Simulation summary

1. WHfS3Te (space group P-6m2, hexagonal): DFT (LDA) theoretical bandgap 0.0 eV
2. Ba2LaTaO6 (space group C2/m, monoclinic): DFT-PBE theoretical bandgap 3.6 eV